Crystal	Case	Method	Remark	Result
first reaction intermediate in the aqueous-phase scission of the Ti–O linkage of Ti(OH)F2–OTi(OH)3 (modelling TiO2) by F⁻	3 further explicit waters, etchant at 1 mol/L, a path on which the metal first binds the new group; at this point: with the bond whole and a new group other than water on the metal	ωB97M-V/SMD//B3LYP-D4	-	Ti-O Wiberg bond order (bond to the leaving group) 1.26; q_IAO(central Ti) 1.56 e; IAO atomic charge on the departing O atom -0.73 e
Sb_6 cluster on H-terminated 4H-SiC(0001) (one H per top-layer Si atom)	energetically best mounded or standing shape	r2SCAN+rVV10	-	shortest Sb-Sb distance in the cluster 2.85 Å; shortest distance to a surface H atom 3.19 Å; qB(cluster) 0.05 e; net spin magnetisation of the cluster by Hirshfeld partitioning 0.0 μ_B; adhesion energy of the cluster to the support, without cluster relaxation energy (positive = attractive) 0.62 eV
bare (010) face of beta-Ga2O3	C atom (in CHO2; bonded to H and 2 O) of reacted HCOOH (split into CHO2 (on Ga) and H (on O)), adsorbed at an areal density of 0.73/nm²	r2SCAN+rVV10	the surface is metastable, as it has a lower form; other products may be lower	carbon–hydrogen bond length 1.10 Å; minimum C–O bond length 1.25 Å; longest C–O bond length 1.27 Å; height h above the top non-H atom of the adsorbate-free slab 2.2 Å
Ti substituting for Al at the coincidence interface of RuAl(110) with Ta-terminated WC-type TaN(0001)	substituting for Al 3.2 Å from the interface plane, one solute atom per 1.51 nm², matched at 6:10 surface cells, rotated by 24.7°, TaN strained by 1.6% and -0.5%	r2SCAN	not checked against measurements; an idealized interface, with no sites tried inside the TaN	impurity segregation energy with respect to a substitutional lattice site in bulk RuAl (negative if bound) 0.03 eV